Calculated properties

Crystal, Case, Functional, Remark, Result
amorphous InGaZnO_x (In/Ga/Zn molar ratio 1/1/2), "In atom (bonded to 5 O; 3.91 Å from the defect) at interstitial H (charge -1; as H on metal; nearest metals Zn at 1.8 Å, Zn at 1.8 Å, Zn at 2.5 Å, Zn at 2.7 Å and In at 3.0 Å)", HSE06 on r2SCAN geometries, "such values missed their lab check, which had only other elements; a learned potential made the glass; usually not the lowest form at this charge", ¹¹⁵In NMR quadrupolar coupling parameter C_Q 268 MHz
low-cristobalite SiO2(101) (single-silanol coverage: 4.9 nm⁻²), "band of the O-H stretch of weakly hydrogen-bonded OH bonded to Si (the lower in wavenumber of 2 such; one mode per cell) at the reacting site before the step O-HfI3* + NH3 → O-HfI2(NH2)* + HI (earlier: HfI4 binds at O-H and loses I as HI), cell area 1.6 nm²", r2SCAN+rVV10, not checked against measurements, IR intensity per cell with the field normal to the surface 120 km/mol
monoclinic ZrO2, "La_Zr-La_Zr pair, charge -1, spin 1/2, about C1 symmetry, nucleus: O with 2 Zr at 2.09 to 2.15 Å and 2 La at 2.39 to 2.40 Å, 2.52 Å from the atom with the most spin", DD-PBE0 on HSE06 geometries, "this charge is never the stable one; the sign means little, as η is near 1", ¹⁷O quadrupole coupling constant -1.22 MHz
"aqueous conversion of [Fe(NH3)3(H2O)3]³⁺ (octahedral, sextet) to [Fe(NH3)3(H2O)3]³⁺ (octahedral, doublet)", -, ωB97M-V/SMD//B3LYP-D4 with 12 explicit outer waters and a learned potential's vibrations, not checked against measurements; unsure by about 10 kJ/mol, standard free energy change ΔG° at 25 °C 13.0 kJ mol⁻¹
2H-MoSe2, point defect Li_Mo, DD-RSH-CAM, -, ε(0/-) − Ev 0.26 eV; Ec − ε(0/-) 1.12 eV; ε(-/2-) − Ev 0.83 eV; Ec − ε(-/2-) 0.55 eV
addition reaction CrO2Cl2 + BCl3 → CrO(BCl2O)Cl3 in the gas phase, -, transition-state theory with Eckart tunneling on r2SCAN-D4//ωB97X-D3(BJ), "not checked against measurements; part of the path wasn't followed, so the barrier may be higher; may be far slower at low pressure", log10 of the high-pressure-limit rate constant (cm³ molecule⁻¹ s⁻¹) at 100 °C -21.3; log10 of the high-pressure-limit rate constant (cm³ molecule⁻¹ s⁻¹) at 200 °C -20.0; log10 of the high-pressure-limit rate constant (cm³ molecule⁻¹ s⁻¹) at 300 °C -19.1; log10 of the high-pressure-limit rate constant (cm³ molecule⁻¹ s⁻¹) at 400 °C -18.5
hydroxylated monoclinic HfO2(-111) with terminal and bridging OH densities of 2.3 and 2.3 nm⁻² respectively, "band of the O-H stretch of OH bonded to Hf and Mo (one mode per cell) at the reacting site after the step O-MoF5* + H2O → O-MoF4(OH)* + HF (earlier: MoF6 binds at O-H and loses F as HF), cell area 1.3 nm²", rev-vdW-DF2, "other bonds also changed, which the equation doesn't show; the product may have lower forms", mean length of the bonds involved in the stretch 0.975 angstrom
"single Ni atom adsorbed at an A-type, square-microfaceted step of Hf(0001)", -, PBEsol, -, energy at the lower step edge relative to the terrace -0.640 eV